Computed values

Q: What does r2SCAN molecular dynamics give for the recoil ejection of TiCl from the surface of chlorinated rutile TiO2(110), with 2.6 terminal Cl and 2.6 bridging Cl per nm² (T = 0 K, supercell area 1.15 nm², one trajectory following a 23.34 eV outward normal recoil of the whole TiCl species, with its Ti atom 2.21 Å deeper than the topmost atom and 5 Ti–O bonds to the surface)?
A: The vertical displacement of TiCl at 71.56 fs is 3.54 angstrom, the vertical displacement of TiCl at 88.51 fs is 4.00 angstrom, the vertical displacement of TiCl at 110.74 fs is 4.54 angstrom, the vertical displacement of TiCl at 132.77 fs is 5.02 angstrom and the vertical displacement of TiCl at 159.53 fs is 5.55 angstrom.